DFT results

PET-OMat-S (machine-learned potential) predicts that Sr4PdCuZn2 intermetallic (P-6, No. 174) has a Voigt–Reuss–Hill shear modulus of 15.71 GPa, a Young's modulus E in the Hill approximation of 39.02 GPa, a highest Gamma-point phonon wavenumber of the calculated cell of 190.4 cm^-1, a relative energy vs. P-6m2 ordering of -4.991 meV/atom, a Poisson's ratio ν_H in the Hill approximation of 0.242 and a polycrystalline longitudinal sound velocity of 3.413 km/s.
PET-OMat-S (machine-learned potential) gives ZrNbNi2Si4 (zirconium niobium nickel silicide) (P4mm, No. 99) a Voigt–Reuss–Hill shear modulus of 87.88 GPa, a Young's modulus E in the Hill approximation of 219.5 GPa, a C11 of 243.5 GPa, a C12 of 110.3 GPa, a C13 of 101.7 GPa and a C33 of 202.1 GPa.
SevenNet-l3i5 (machine-learned potential) gives MgZrAu intermetallic (P-62m, No. 189) a Voigt–Reuss–Hill shear modulus of 15.68 GPa, a Young's modulus E in the Hill approximation of 44.66 GPa, a C11 of 116.1 GPa, a C12 of 82.12 GPa, a C13 of 95.70 GPa and a C33 of 102.3 GPa.
SevenNet-0 (machine-learned potential) gives SrCaNb2O6 (strontium calcium niobium oxide) (Pmn21, No. 31) a Voigt–Reuss–Hill shear modulus of 55.72 GPa, a Young's modulus E in the Hill approximation of 149.8 GPa, a Poisson's ratio ν_H in the Hill approximation of 0.344, a polycrystalline longitudinal sound velocity of 6.726 km/s, a v_t (polycrystal) of 3.279 km/s and a θ_D^el of 465.0 K.
DFT-r2SCAN gives W4PdGaS8 (tungsten palladium gallium sulfide) (F-43m, No. 216) a Voigt–Reuss–Hill shear modulus of 22.08 GPa, a Young's modulus E in the Hill approximation of 62.67 GPa, a C11 of 145.3 GPa, a C12 of 120.8 GPa, a C44 of 32.67 GPa and a Poisson's ratio ν_H in the Hill approximation of 0.419.
PET-OMat-S (machine-learned potential) gives La6P3As2Bi (C2/m, No. 12) a Voigt–Reuss–Hill shear modulus of 34.88 GPa, a Young's modulus E in the Hill approximation of 88.01 GPa, a Poisson's ratio ν_H in the Hill approximation of 0.262, a polycrystalline longitudinal sound velocity of 4.253 km/s, a v_t (polycrystal) of 2.417 km/s and a θ_D^el of 258.1 K.
MACE-MPA-0 (machine-learned potential) gives CuIn2PtO6 (R3) a Voigt–Reuss–Hill shear modulus of 36.69 GPa, a Young's modulus E in the Hill approximation of 101.6 GPa, a C11 of 232.5 GPa, a C12 of 141.1 GPa, a C13 of 106.5 GPa and a C33 of 170.6 GPa.
MACE-MPA-0 (machine-learned potential) predicts that Cd2SnO3 (cadmium tin oxide) (P-3m1, No. 164) has a Voigt–Reuss–Hill shear modulus of 33.62 GPa, a Young's modulus E in the Hill approximation of 91.70 GPa, a C11 of 148.7 GPa, a C12 of 83.68 GPa, a C13 of 94.35 GPa and a C33 of 174.5 GPa.